Computed values

TaOCl2Br (C2/m, #12), Te incorporated on the Cl sublattice (2-fold site), 1 in 12 by r2SCAN+D3(BJ) => cell parameter a 13.32 Å, cell length b 3.798 Å, unit cell dimension c 11.60 Å, average distance from the dopant site to its 2 nearest neighbors 2.883 Å, ΔV/V (per-atom volumes) 2.761 %
Mg2AuZn3 (R-3m), Cd substituting for Mg, 1 in 8 by PBEsol => N(E) within ~0.4 eV of EF 0.244 states/eV per atom
SrAl2Ge2O8 (P-3, #147), S incorporated on the O sublattice (2-fold site), 1 in 24 by MACE-MPA-0+D3(BJ) (machine-learned potential) => substitution energy 3.56 eV
Rb2NiBr4Cl2 (I4/mmm, #139), neutral Ni self-interstitial, 36-atom cell, from the pure elements by r2SCAN => E_f -1.40 eV